Calculated properties

| compound | space group | system | method | remark | work function [eV] |
|---|---|---|---|---|---|
| TaPdF6 | C2/m, no. 12 | freestanding sheet, 1 layer | r²SCAN+D3(BJ) | - | 6.13 |
| Hf2Zr3C2N3 | I4/mmm | (110) surface, 9.2 Å film | N12 | - | 2.38 |
| Cu2NiRu | R3m, no. 160 | (11-20) slab, 3.9 Å film | r2SCAN | doubtful: the cells may be in different spin or electronic states, so their differences needn't come from the stated change | 4.23 |
| Zn2Ni3Zr | P-3m1, no. 164 | (10-10) slab, 10.8 Å film | HSEsol | - | 4.14 |